First-principles data

Compound  Space group  Method  Result
rhombohedral Cd$_2$AlBiO$_6$  R3, rhombohedral  WC  theoretical band gap 0.41 eV
tetragonal Mn$_2$AlGe  I4mm, tetragonal  DFT (r2SCAN)  a-axis length 2.743 angstrom; c 14.15 angstrom; crystal density 6.535 g/cm3; average nearest-neighbor distance 2.428 angstrom
cubic Ti$_3$TaN  Pm-3m, cubic  MACE-MPA-0 (machine-learned potential)  ΔE$_f$ -0.72 eV atom⁻¹
tetragonal Zr$_2$AgGa  P4/mmm, tetragonal  r2SCAN+SOC  density of electronic states g(E) within roughly 0.2 eV on either side of the Fermi level 0.818 states/eV per atom; avg. Fermi velocity v$_F$ 3.856 10⁵ m/s